Calculated properties

Task: estimate the r2SCAN result for CrNi3Pd4 in #12.
Answer: mean Bader charge (Cr) 0.99 e, mean Bader charge (Ni) 0.20 e and mean Bader charge (Pd) -0.40 e

Q: What does r2SCAN give for PbBi2MgO6 in #146?
A: The electrons per atom (filled shells, Bi 6p) is 1.4, the band centre from the valence band top (filled shells, Bi 6p) is -3.35 eV, the electrons per atom (filled shells, O 2p) is 5.0 and the band centre from the valence band top (filled shells, O 2p) is -2.31 eV.